bismuth oxyselenide (Bi<sub>2</sub>O<sub>2</sub>Se) (I4/mmm) by Meep, on r²SCAN with the gap of HSE06 → polarization extinction ratio (PER) of the wire grid at 248 nm 38.2 dB, wire grid polarizer transmission (248 nm) 43 %
Hf4AsN4Br2 (R3m) by Meep, on r²SCAN+D4 → polarization extinction ratio (PER) of the wire grid at 248 nm 44.5 dB, wire grid polarizer transmission (248 nm) 41 %
VW2B6 (R-3m) by Meep, on r²SCAN+rVV10 → polarization extinction ratio (PER) of the wire grid at 248 nm 40.2 dB, wire grid polarizer transmission (248 nm) 42 %
La<sub>6</sub>Ni<sub>3</sub>Pd<sub>3</sub>P<sub>16</sub>S (P-43n), gap: HSE06, wavelength: 248, period: 100, width: 30, height: 150 by Meep, on r²SCAN → polarization extinction ratio (PER) of the wire grid at 248 nm 33.7 dB, wire grid polarizer transmission (248 nm) 44 %